Simulation summary

Pd$_{3}$Ag$_{5}$ (space group R$\bar{3}$m, No. 166), (10$\bar{1}$1) surface plane | RPBE (remark: on the PdAg side of (10−11), next to Ag and Pd) | activation barrier E$_{a}$ for dissociating gaseous O$_{2}$ on the surface, calculated with the RPBE functional 0.87 eV | dissociation barrier of adsorbed O$_{2}$ (RPBE) 1.15 eV | RPBE transition-state energy for O$_{2}$ dissociation 0.87 eV | final-state energy E$_{FS}$ for O$_{2}$ dissociation (adjacent fragments, RPBE) 0.45 eV
LaPd$_{3}$Sb$_{2}$ (space group C2/m, No. 12), (11$\bar{3}$) surface plane | RPBE (remark: on (11−3)) | activation barrier E$_{a}$ for dissociating gaseous O$_{2}$ on the surface, calculated with the RPBE functional 0.00 eV
Mn$_{11}$Pd$_{21}$ (space group P4/mmm, No. 123), (111) surface plane | the study of a molecule's splitting in DFT (RPBE, on a path from the gas that only a learned potential relaxed) (remark: on the Mn7Pd9 side of (111)) | activation barrier E$_{a}$ for dissociating gaseous O$_{2}$ on the surface, calculated with the RPBE functional 0.00 eV
HfCu (space group P4/nmm, No. 129), (001) surface plane | RPBE (remark: on (001), with the saddle 0.01 eV below the gas) | activation barrier E$_{a}$ for dissociating gaseous O$_{2}$ on the surface, calculated with the RPBE functional 0.00 eV
Pd$_{3}$Ag$_{4}$ (space group Immm, No. 71), (110) surface plane | RPBE (remark: on (110), next to Ag and Pd) | activation barrier E$_{a}$ for dissociating gaseous O$_{2}$ on the surface, calculated with the RPBE functional 0.86 eV | final-state energy E$_{FS}$ for O$_{2}$ dissociation (adjacent fragments, RPBE) -0.07 eV | RPBE transition-state energy for O$_{2}$ dissociation 0.86 eV
L11 NiCu, (01$\bar{1}$2) surface plane | RPBE (remark: on (01−12), nearest to Ni) | activation barrier E$_{a}$ for dissociating gaseous O$_{2}$ on the surface, calculated with the RPBE functional 0.03 eV
B2 ScCu, (110) surface plane | the study of a molecule's splitting in DFT (RPBE, on a path from the gas that only a learned potential relaxed) (remark: on (110)) | activation barrier E$_{a}$ for dissociating gaseous O$_{2}$ on the surface, calculated with the RPBE functional 0.00 eV
Rh4In3Ga (space group P4/mmm), (104) surface | RPBE (remark: on (104), nearest to Rh) | activation barrier E$_{a}$ for dissociating gaseous O$_{2}$ on the surface, calculated with the RPBE functional 0.01 eV
Cu$_{7}$Ge (space group P$\bar{6}$m2, No. 187), (10$\bar{1}$0) surface plane | RPBE (remark: on the Cu side of (10−10), nearest to Cu) | activation barrier E$_{a}$ for dissociating gaseous O$_{2}$ on the surface, calculated with the RPBE functional 0.01 eV
Ca$_{3}$Cu$_{2}$Pb$_{2}$As$_{4}$ (space group P$\bar{3}$m1, No. 164), (0001) surface plane | RPBE (remark: on (0001), nearest to Pb) | activation barrier E$_{a}$ for dissociating gaseous O$_{2}$ on the surface, calculated with the RPBE functional 0.65 eV
Pd$_{3}$B (space group Pnma, No. 62), (010) surface plane | RPBE (remark: on (010), nearest to B and Pd) | activation barrier E$_{a}$ for dissociating gaseous O$_{2}$ on the surface, calculated with the RPBE functional 0.52 eV
MgPd4Au4 (space group I4/mmm), (301) surface | RPBE (remark: on (301), next to Au, Mg and Pd) | activation barrier E$_{a}$ for dissociating gaseous O$_{2}$ on the surface, calculated with the RPBE functional 0.21 eV | dissociation barrier of adsorbed O$_{2}$ (RPBE) 0.39 eV | RPBE transition-state energy for O$_{2}$ dissociation 0.21 eV | final-state energy E$_{FS}$ for O$_{2}$ dissociation (adjacent fragments, RPBE) -1.40 eV